Within r2SCAN, Ga2Pd3Ba2 in No. 12 is found to have a partial DOS of Ba 5d states at EF per eV and Ba atom of 0.70, a partial DOS of Pd 4d states at EF per eV and Pd atom of 0.22, a partial DOS of Ga 4s states at EF per eV and Ga atom of 0.060 and a partial DOS of Ga 4p states at EF per eV and Ga atom of 0.69.